First-principles data

Calculations on the (110) surface of EuNiSi2 (Cmcm) (ending in Eu over Si) with DFT (r2SCAN) yield an E_surf of 1.3 J/m^2.
Calculations on a randomly substituted solid solution of BeTe1−xSx (x = 0.031) (No. 216) with DFT (r2SCAN) yield a mean nearest-neighbour Be–Te distance of 2.45 Å and a mean nearest-neighbour Be–S distance of 2.19 Å.